Computed values

## ScHfPdAu (F-43m)
r2SCAN results
avg. Bader vol. (Sc): 10.7 Å3
avg. Bader vol. (Hf): 14.6 Å3
avg. Bader vol. (Pd): 23.5 Å3
avg. Bader vol. (Au): 26.1 Å3